Computed values

DFT-PBEsol gives the Au2Sn3 (10-11) surface in R-3c (film thickness 11.7 Å) a surface energy σ of 0.52 J/m2.

DFT (r2SCAN) predicts that the TiAuAl (110) surface in I4mm (film thickness 8.3 Å) has a surface energy σ of 1.54 J/m2.

r²SCAN+SOC gives the (110) surface of IrRhZnAl in F-43m (10.5 Å film) a surface energy σ of 2.20 J/m2.

WC gives the RhPd2In6 (10-10) surface in P-3m1 (film thickness 7.8 Å) (remark: doubtful: it includes the strain energy of another functional's geometry) a surface energy σ of 1.10 J/m2.

Measurements on Co (phase not stated) find a mean surface energy of 2.282 J/m² (high temperature, printed temperature unit doubtful). PBEsol+SOC gives a (10-11)-oriented surface of Co (cobalt) in P6/mmm (film thickness 9.8 Å) a surface energy σ of 2.66 J/m2.

DFT-PBEsol gives a (110)-oriented surface of RuB (ruthenium monoboride) in I41md (film thickness 7.0 Å) a surface energy σ of 3.07 J/m2.

hybrid DFT (HSE06) predicts that the BaIrSnGe (100) surface in P4/nmm (film thickness 4.2 Å) (remark: doubtful: it includes the strain energy of another functional's geometry) has a surface energy σ of 0.74 J/m2.

SOGGA gives the (10-10) surface of Bi2SbTe in R-3m (8.0 Å film) (remark: doubtful: it includes the strain energy of another functional's geometry) a surface energy σ of 0.42 J/m2.

DFT (r2SCAN) gives the CoCrP2 (010) surface in P21/m (film thickness 10.7 Å) (remark: doubtful: it includes the strain energy of another functional's geometry) a surface energy σ of 1.83 J/m2.

DFT-PBEsol gives the La3Zn2 (101) surface in I4/mmm (film thickness 11.0 Å) a surface energy σ of 1.05 J/m2.

PET-OMat-S (machine-learned potential) gives a (100)-oriented surface of LaCoPO (lanthanum cobalt oxyphosphide) in P4/nmm (film thickness 9.7 Å) a surface energy σ of 0.92 J/m2.

OFR2 gives a (10-11)-oriented surface of CaHfO3 (calcium hafnate) in R-3 (film thickness 9.1 Å) (remark: doubtful: it includes the strain energy of another functional's geometry) a surface energy σ of 1.42 J/m2.

HISS gives the MoSi2-type Au2Al (101) surface (film thickness 9.3 Å) (remark: doubtful: it includes the strain energy of another functional's geometry) a surface energy σ of 1.33 J/m2.

EAM (force field) predicts that the (100) surface of Ta5Co in C2/m (9.6 Å film) has a surface energy σ of 2.52 J/m2.

DFT (r2SCAN) gives the Sc6PAs5 (010) surface in C2/m (film thickness 17.1 Å) a surface energy σ of 1.45 J/m2.

PET-OMat-S (machine-learned potential) gives the UPS (100) surface in P4/nmm (film thickness 5.6 Å) a surface energy σ of 1.23 J/m2.

SevenNet-0 (machine-learned potential) gives the (100) surface of PtSnS in Pca21 (15.3 Å film) a surface energy σ of 0.37 J/m2.

PET-OMat-S (machine-learned potential) gives the LaYNi4Sn2 (11-20) surface in P-6m2 (film thickness 4.3 Å) a surface energy σ of 1.06 J/m2.

r²SCAN+SOC predicts that the (100) surface of BaIrPtGa2 in P4/nmm (8.7 Å film) has a surface energy σ of 1.05 J/m2.

r²SCAN+SOC predicts that the (100) surface of Sr2Sb2Te in I4/mmm (6.4 Å film) (remark: doubtful: it includes the strain energy of another functional's geometry) has a surface energy σ of 0.84 J/m2.

MACE-MPA-0 (machine-learned potential) predicts that the CrAl12 (001) surface in Im-3 (film thickness 11.2 Å) has a surface energy σ of 1.15 J/m2.

DFT (r2SCAN) gives a (10-10)-oriented surface of SrNiO3 (strontium nickelate) in P63mc (film thickness 18.5 Å) a surface energy σ of 0.72 J/m2.

r²SCAN+SOC gives the ScZrRuIn (110) surface in P4mm (film thickness 4.5 Å) (remark: doubtful: it includes the strain energy of another functional's geometry) a surface energy σ of 1.45 J/m2.

hybrid DFT (HSE06) predicts that the Cs2CuAuI6 (100) surface in I4/mmm (film thickness 8.1 Å) has a surface energy σ of 0.06 J/m2.

N12 gives the ordered Sc0.5In0.5N (11-20) surface in P3m1 (film thickness 7.1 Å) (remark: doubtful: it includes the strain energy of another functional's geometry) a surface energy σ of 1.40 J/m2.

hybrid DFT (HSE06) gives the CsHSe (11-20) surface in R3m (film thickness 11.2 Å) (remark: doubtful: it includes the strain energy of another functional's geometry) a surface energy σ of 0.16 J/m2.

DFT (LDA) gives the Sc5As4Se (110) surface in I4/m (film thickness 6.0 Å) (remark: doubtful: it includes the strain energy of another functional's geometry) a surface energy σ of 1.42 J/m2.

DFT (r2SCAN) predicts that the Sc4ZrN4 (101) surface in I4/m (film thickness 11.4 Å) has a surface energy σ of 1.98 J/m2.

PET-MAD-S 1.6 (machine-learned potential) predicts that the RuPt3 (110) surface in P4/mmm (film thickness 5.8 Å) has a surface energy σ of 2.26 J/m2.

PET-OMat-S (machine-learned potential) gives the SrPd2Sb (100) surface in Pnma (film thickness 11.6 Å) a surface energy σ of 0.79 J/m2.

PET-OMAD-S (machine-learned potential) predicts that the Ag3Te (100) surface in I4/mmm (film thickness 4.3 Å) has a surface energy σ of 0.71 J/m2.

DFT (r2SCAN) predicts that the (110) surface of Y3ScIr4 in P4/mmm (11.6 Å film) has a surface energy σ of 1.69 J/m2.